Computed values

compound, system, functional, remark, "Cu 2p3/2 binding energy (referenced to the Fermi level, calibrated to one measured line) [eV]", XPS chemical shift of Cu 2p3/2 from the substrate component [eV], initial-state contribution to the Cu 2p3/2 core-level shift relative to the substrate peak [eV], final-state (screening) contribution to the Cu 2p3/2 binding energy shift from the substrate line [eV]
pristine Cu(111), "surface Cu atom (bonded to 9 Cu, and to C of the adsorbate; level with the adsorbate-free surface's top heavy atom) beside the adsorbed product of the step aniline → NHPh* + H* (aniline dissociates at a bond to H), coverage 1.14 per nm²", r2SCAN ΔSCF on r2SCAN+rVV10 geometries, "its lab check passed, but had no case like this; the product may have lower forms", 932.72, -0.08, -0.25, 0.17